We ran HSE06 on GaNiIr<sub>2</sub> in P4/mmm, tetragonal and found that its density of states within about 0.2 eV of the Fermi level is 0.527 states/eV per atom, its mean Fermi velocity is 4.514 10⁵ m/s, its shear modulus (Hill average) is 102.1 GPa, its Young's modulus (Hill average) is 273.1 GPa, its elastic constant C11 is 473.7 GPa and its elastic constant C12 is 114.7 GPa.

We ran PBEsol on ScNi in Pm-3m and found that its density of states within about 0.2 eV of the Fermi level is 0.668 states/eV per atom and its mean Fermi velocity is 5.857 10⁵ m/s.

When Au<sub>2</sub>Pt<sub>2</sub>Mo in P-3m1, trigonal is calculated with SCAN, the density of states within about 0.2 eV of the Fermi level is 0.798 states/eV per atom.

When Hf<sub>2</sub>Ge in I4/mcm, tetragonal ([001]–[110] shear strain: +4.5%) is calculated with r²SCAN+rVV10, the density of states within about 0.2 eV of the Fermi level is 0.324 states/eV per atom.